Simulation summary

PET-MAD-S 1.6+D3(BJ) (machine-learned potential) predicts that CsRbCd2P2 (P4mm) (+0.8% biaxial strain in the (001) plane) (remark: without LO-TO splitting) has a highest Γ-point phonon frequency of 242 1/cm.
r2SCAN gives IrPSe (P213) (remark: without LO-TO splitting) a highest Γ-point phonon frequency of 421 1/cm.